First-principles data

Compound, Symmetry, System, Method, Remark, Result
BaAsF (001), Cmcm, 4.3 Å thick layer, r²SCAN, -, DOS near EF (about ±0.2 eV) 1.011 states/eV per atom
BaPd2Ga (11-20), R-3m, 4.4 Å thick layer, r²SCAN, -, mean NN distance 2.676 Å; film thickness t from the outermost nuclear positions 2.462 Å; separation of the closest pair of atoms 2.478 Å
ordered Cs0.4Na0.2Li0.4Br, C2/m, -, HSE06, -, atomic volume 33.2 A^3/atom
TaMo2RuGe8, Pm, "neutral Ge monovacancy (V_Ge) (site 6 of 8), 24-atom supercell, referenced to the pure elements", r²SCAN, -, defect formation enthalpy ΔHf 1.54 eV
In5Ga3As4Sb4, P1, "neutral Ga-on-In antisite (site 2 of 5), 32-atom cell", WC, -, calculated energy gap between occupied and unoccupied states 0.000 eV
ordered WSe1.5Te0.5, P1, "Bi-for-Se substitution (Bi_Se) (site 5 of 6), 1 out of 12", optB88-vdW, doubtful: it includes the strain energy of another functional's geometry, ΔE_sub 2.50 eV
Bi5Se8, F-43m, "P-for-Se substitution (P_Se) (4-fold site), dopant: P, 12.5%", PBEsol, "doubtful: the average over energy may be far from the value at the Fermi level itself, and can even change the other way", DOS near EF (about ±0.4 eV) 0.486 states/eV per atom
Nb3Ru7Ir2, P-4m2, "neutral Ru monovacancy (V_Ru) (site 1 of 4), 48-atom supercell, referenced to the pure elements", HSE06, doubtful: it includes the strain energy of another functional's geometry, defect formation enthalpy ΔHf 2.81 eV